HfZrB in C2/m by DFT (PBEsol) => computed bandgap energy 0.0 eV
Ca2Co2O5 in P4/mmm by MACE-MPA-0 (machine-learned potential) (remark: not the ground state) => elastic stiffness c11 125.2 GPa, elastic stiffness c12 160.8 GPa, elastic stiffness c13 64.87 GPa, elastic stiffness c33 137.5 GPa, elastic stiffness c44 30.21 GPa